First-principles data

When WCoNi2 (No. 63) is calculated with r²SCAN, the N(EF) with SOC is 0.50 per eV per atom and the cohesion energy calculated with SO coupling is 5.31 eV/atom.